DFT results

When a Zr atom (bonded to 6 O at 2.10 to 2.30 Å and 1 Cl at 2.42 Å; bonded to the added Cl; 1.7 Å into the orthorhombic Hf0.5Zr0.5O2 from the interface) at an O vacancy with added Cl (charge 0; spin moment 1 μB; 0.6 Å into the orthorhombic Hf0.5Zr0.5O2 from the interface) in a stack of orthorhombic Hf0.5Zr0.5O2(100) on amorphous SiO2 is calculated with PBEsol ΔSCF on HSE06 geometries (remark: atoms' shifts narrowly missed their lab check; one small model of the interface; the alloy is an ordered stand-in), the Zr 3d initial-state shift referenced to the same atom without the defect is -0.26 eV and the Zr 3d ΔBE, final-state part (with defect minus without, same atom) is -0.82 eV.
We ran PBEsol ΔSCF on HSE06 geometries on a Zr atom (bonded to 5 O at 2.09 to 2.22 Å and 1 Al at 3.03 Å; 2.0 Å from the defect's centre; 0.9 Å into the amorphous ZrO2 from the interface) at an O vacancy (charge -1; spin moment 1 μB; 0.1 Å into the amorphous Al2O3 from the interface) in a stack of amorphous ZrO2 on amorphous Al2O3 (remark: atoms' shifts narrowly missed their lab check; one small model of the interface) and found that its ΔE_init(Zr 3d) relative to the mean binding energy inside defect-free a-ZrO2 is -0.79 eV and its Zr 3d binding energy shift arising from final-state effects, relative to the average line inside the amorphous ZrO2 in the absence of the defect is -0.64 eV.